Calculations on Na3Th2NpN6 (space group C2/m) with r2SCAN yield an energy of formation of -1.1 eV/atom.
Calculations on ordered Ba0.5Ca0.5SnO3 (space group Pmn21) with HSE06 yield a computed least direct gap of 3.36 eV, a computed band gap with spin-orbit coupling of 3.35 eV and a computed least direct gap with spin-orbit coupling of 3.36 eV.
With r2SCAN+rVV10, we obtain for BaAu2Bi4 intermetallic (space group P42/mnm) a bulk modulus of 59 GPa.
With r2SCAN+rVV10, we obtain for C9H11NOS (space group P-1) a mean electron mass of 6.80 m_e.
Calculations on garnet-type In2Ca3Ge3O12 with r2SCAN yield an energy of formation of -2.4 eV/atom.
With r2SCAN, we obtain for Ag3O2F2 (space group C2/m) a resistivity times mean free path along worst axis of 153 ×10⁻¹⁶ Ω m² and a spin polarisation of current of -96 %.
With r2SCAN, we obtain for LaPtAl2 intermetallic (space group Cmcm) a colour CIELAB (L*) of 80, a colour CIELAB (a*) of -1, a colour CIELAB (b*) of 5 and a colour CIELAB (C*) of 6.
Calculations on Mg3Rh3Ga2B (space group P-62m) with r2SCAN (remark: metallic, and in good metals electrons carry most of the heat) yield a bulk over shear modulus of 2.21, a longitudinal sound speed of 5.45 km/s, a transverse sound speed of 2.89 km/s, a mean sound speed of 3.23 km/s, a Debye temperature of 398 K and a minimum lattice thermal conductivity of 1.1 W/(m K).
With r2SCAN+U, we obtain for the magnesium zinc cobalt oxide Mg14ZnCoO16 (space group Pmmm) a field gradient Vzz (Zn) of 0.41 ×10²¹ V/m², a field gradient's asymmetry (Zn) of 0.16, a quadrupole coupling size (Zn) of 1.21 MHz, a highest NQR line (Zn) of 0.362 MHz, a field gradient Vzz (Co) of 10.7 ×10²¹ V/m² and a field gradient's asymmetry (Co) of 0.15.
With r2SCAN, we obtain for CrFe2Zn intermetallic (space group Cmmm) an electrons per atom (filled shells, Cr 3d) of 5.2, a band centre from the Fermi level (filled shells, Cr 3d) of -2.17 eV, an electrons per atom (filled shells, Fe 3d) of 6.8, a band centre from the Fermi level (filled shells, Fe 3d) of -2.65 eV, an electrons per atom (filled shells, Zn 3d) of 10 and a band centre from the Fermi level (filled shells, Zn 3d) of -7.76 eV.
Calculations on the potassium cobalt scandium chloride KCo2ScCl8 (space group C2/m) with r2SCAN+U+rVV10 shifted to the HSE06 gap yield a refractive index at 589 nm (along b) of 1.77, a refractive index at 589 nm (at 28° from a) of 1.78 and a refractive index at 589 nm (at 21° from c) of 1.81.
Calculations on MgSnF4 (space group C2) with r2SCAN+rVV10 yield an electron mass within layers of 0.87 m_e, an electron density of states mass of 5.2 m_e, an effective density of conduction states at 300 K of 3e+20 per cm³, a distance to the next conduction band of 0.52 eV, a hole mass of 1.6 m_e and a hole mass within layers of 1.1 m_e.